ordered Cd$_{0.5}$Zn$_{0.5}$S (Cm), (010) face, terminated by CdZnS$_{2}$ over CdZnS$_{2}$ | r2SCAN meta-GGA | surface formation energy 0.5 J/m²
ZnAl$_{4}$O$_{7}$ (C2/c), (100) face, terminated by half a layer of ZnO over AlO$_{2}$ | r2SCAN meta-GGA | surface formation energy 1.4 J/m²
CuBSe2 (C2/m), (110) surface, ending in half a plane of Cu over Se | r2SCAN meta-GGA | surface formation energy 0.3 J/m²
BaMg$_{5}$Bi$_{4}$ (P-3m1), (0001) face, terminated by half a layer of Mg over Bi | r²SCAN+rVV10 | surface formation energy 0.4 J/m²
BiScO$_{3}$ (C2/m), (010) face, terminated by BiScO$_{3}$ over BiScO$_{3}$ | r2SCAN meta-GGA | surface formation energy 0.7 J/m²
La$_{2}$Co$_{2}$Ga$_{2}$C (C2/m), (100) face, terminated by Ga (out of CoGa) over Co (out of CoGa) and La | r2SCAN meta-GGA | surface formation energy 1.6 J/m²
V$_{3}$GaN (Cmcm), (010) face, terminated by Ga over 2 V | r2SCAN meta-GGA | surface formation energy 2.3 J/m²
HfNiAl (P-62m), (10-10) face, terminated by Hf over Ni | r2SCAN meta-GGA | surface formation energy 2.4 J/m²
SrNdCuS$_{3}$ (Pnma), (101) face, terminated by Cu over S and S | r2SCAN meta-GGA | surface formation energy 0.6 J/m²
calciborite (CaB$_{2}$O$_{4}$) (Pccn), (110) face, terminated by Ca over O | r2SCAN meta-GGA | surface formation energy 0.8 J/m²
CrPS$_{4}$ (C2/m), (001) face, terminated by 2 S over S | r²SCAN+rVV10 | surface formation energy 0.1 J/m²
Sc$_{6}$Mg$_{2}$N (Fm-3m), (110) face, terminated by 2 Sc over Sc$_{2}$Mg$_{2}$N | r2SCAN meta-GGA | surface formation energy 1.5 J/m²